Simulation summary

With DFT-r2SCAN, we obtain for the As_N-Be_Ga associate in hexagonal gallium mononitride (charge -1, atom: Be with 3 N at 1.78 Å and 1 As at 2.12 Å, part of the defect) a Bader charge of Be (ground state) of 1.68 e.